First-principles data

LuTi₂TaO₈ [I4̄m2] | PET-OMat-S+D3(BJ) (machine-learned potential) | average volume per atom 12.2 Å³/atom
Li₂SiS₃ [Cmc2₁], at 8 GPa | DFT-r2SCAN | ε(0) 6.3